DFT results

CrAsS4 (C2/m, monoclinic), C2 starting geometry / CAM-B3LYP (remark: doubtful: it includes the strain energy of another functional's geometry) / total energy with respect to the C2/m structure (form 1): -0.130 meV per atom